Simulation summary

- bare CoSi2(111), ending in a Si-Co-Si trilayer, reaction MoCl5 → MoCl4* + Cl* at a full inhibitor layer of aniline (bound by aniline → C6H6N* + H*; 3.6 per nm²), 1.10 nm² cell: optB88-vdW//r2SCAN+rVV10 (remark: not checked against measurements; an unconfirmed saddle; the adsorbed precursor is ionized, so this holds only at about one per cell) E_TS − E_IS, with the adsorbed state as initial state (IS) 0.66 eV
- Cu2O(100) with 5.6 bridging OH per nm² (a model of copper's native oxide), carrying the product of O-H* + Ru(dmpd)2 → O-Ru(dmpd)* + Hdmpd, H2 adsorbed, in-plane cell area 1.43 nm², pressure of the gas 10 Pa: transition-state theory on optB88-vdW//r2SCAN+rVV10 (remark: not checked against measurements; a bond of the adsorbed molecule is much longer than in the gas; the precursor's own reaction is doubtful; the reference surface relaxed to a lower form) log₁₀ of the equilibrium fractional surface coverage of the undissociated molecule at 250 °C, reactions excluded -10.6